Calculated properties

Compound	Symmetry	Case	Method	Remark	Result
YPdZnGa2	I-4m2	-	r2SCAN+SOC	-	density of states within about 0.2 eV of the Fermi level 0.493 states/eV per atom
intermetallic AuBe	No. 198	-	HSE06	doubtful: the k-mesh, or the interpolation on it, may be too coarse	density of states within about 0.2 eV of the Fermi level 0.205 states/eV per atom
intermetallic WAl2Cu	No. 123	-	LAK	-	density of states within about 0.2 eV of the Fermi level 0.477 states/eV per atom
intermetallic NiCuBi2	No. 164	-	PBEsol	-	density of states within about 0.2 eV of the Fermi level 0.423 states/eV per atom; mean Fermi velocity 7.049 10⁵ m/s; shear modulus (Hill average) 36.78 GPa; Young's modulus (Hill average) 97.48 GPa; elastic constant C11 137.2 GPa; elastic constant C12 75.60 GPa
Y2Zn3Al	Cm	-	HISS	-	density of states within about 0.2 eV of the Fermi level 0.396 states/eV per atom
intermetallic Zr4CdGa	No. 97	+1% [110] uniaxial strain	LDA	-	density of states within about 0.2 eV of the Fermi level 1.083 states/eV per atom
intermetallic MgAuZn2	No. 139	constrained to the MgPdZn2 lattice	PBEsol	-	density of states within about 0.2 eV of the Fermi level 0.304 states/eV per atom; mean Fermi velocity 9.364 10⁵ m/s; Drude plasma energy (mean over directions) 8.019 eV; Drude plasma energy (in the basal plane) 8.233 eV; Drude plasma energy (along c) 7.571 eV; resistivity times mean free path, ρλ (mean over directions) 8.875 10⁻¹⁶ Ω m²
ordered TiMoGe0.5Si0.5	No. 99	constrained to the Ti2V2GeSi lattice	OFR2	-	density of states within about 0.2 eV of the Fermi level 0.588 states/eV per atom
Ti2WAl	P4/mmm	-	MS2	-	density of states within about 0.2 eV of the Fermi level 0.584 states/eV per atom; mean Fermi velocity 4.035 10⁵ m/s
RuSi	Pnma	-	LDA	-	density of states within about 0.2 eV of the Fermi level 0.635 states/eV per atom; energy relative to the CsCl type structure 97.17 meV/atom
TiRh2Zn	Fm-3m	-	M11-L	-	density of states within about 0.2 eV of the Fermi level 0.121 states/eV per atom
MgLuZn	P-62m	-	HSE06	-	density of states within about 0.2 eV of the Fermi level 0.508 states/eV per atom
V4AuC2P	No. 187	-	r2SCAN	-	density of states within about 0.2 eV of the Fermi level 0.664 states/eV per atom
iron copper boride (FeCuB2)	No. 44	-	r2SCAN	-	density of states within about 0.2 eV of the Fermi level 0.448 states/eV per atom; mean Fermi velocity 3.786 10⁵ m/s; shear modulus (Hill average) 66.32 GPa; Young's modulus (Hill average) 180.1 GPa; Poisson's ratio (Hill average) 0.358; longitudinal speed of sound in a polycrystal 6.806 km/s
CuPt	P4/nmm	-	TM	-	density of states within about 0.2 eV of the Fermi level 0.786 states/eV per atom; mean Fermi velocity 4.404 10⁵ m/s
intermetallic ZrTa3Al2	No. 42	-	optB88-vdW	-	density of states within about 0.2 eV of the Fermi level 0.498 states/eV per atom
A15 Nb3Si	Pm-3n	+1% uniaxial strain along [110]	WC	-	density of states within about 0.2 eV of the Fermi level 1.365 states/eV per atom
intermetallic W2IrCu	No. 139	-	AM05	-	density of states within about 0.2 eV of the Fermi level 1.071 states/eV per atom; mean Fermi velocity 3.241 10⁵ m/s
Ba2AuCuAl6	R-3m	-	r2SCAN	-	density of states within about 0.2 eV of the Fermi level 0.318 states/eV per atom
francium platinum fluoride (FrPtF6)	No. 166	(0001)-plane biaxial strain: +2%	r2SCAN-L	-	density of states within about 0.2 eV of the Fermi level 1.631 states/eV per atom; energy relative to the unstrained cell 0.059 meV/atom; mean in-plane stress, positive in tension 0.417 GPa
intermetallic WCuNi2	No. 119	-	r2SCAN	-	density of states within about 0.2 eV of the Fermi level 0.848 states/eV per atom; mean Fermi velocity 2.329 10⁵ m/s; Drude plasma energy (mean over directions) 3.806 eV; Drude plasma energy (in the basal plane) 4.476 eV; Drude plasma energy (along c) 1.840 eV; resistivity times mean free path, ρλ (mean over directions) 10.65 10⁻¹⁶ Ω m²
intermetallic NiCuAl2	No. 225	-	rSCAN	-	density of states within about 0.2 eV of the Fermi level 0.218 states/eV per atom; mean Fermi velocity 10.67 10⁵ m/s
intermetallic Mn2CoIn	No. 99	-	mTASK	-	density of states within about 0.2 eV of the Fermi level 0.396 states/eV per atom; mean Fermi velocity 5.338 10⁵ m/s; spin polarisation near the Fermi level -33.52 %; largest spin moment on one atom 4.221 μB
gallium sulfide (GaS)	No. 194	-	r2SCAN+rVV10	-	density of states within about 0.2 eV of the Fermi level 0.267 states/eV per atom; mean Fermi velocity 8.763 10⁵ m/s; energy relative to the R3m structure 364.7 meV/atom